{"formula": "amorphous Al2O3 bearing OH, reconstructed and then loaded with 5.4 HCl per square nanometre", "case": "recoil ejection of AlCl3 from the surface, COM kick to AlCl3 along the outward normal, 1 Al-O bond to slab, group's Al at depth 1.57 Å from topmost atom, A_cell = 1.11 nm², T = 0 K", "xc": "DFT (r2SCAN)", "remark": "a learned potential made the glass", "length of the Al-O bond anchoring it to the surface prior to recoil [angstrom]": 1.79, "average intra-group Al-Cl bond length before the kick [angstrom]": 2.15, "initial net Bader charge of the group [e]": 0.00, "net Bader charge of the kicked aluminum atom prior to recoil [e]": 2.41, "average Bader charge on the bonded O neighbours prior to recoil [e]": -1.66}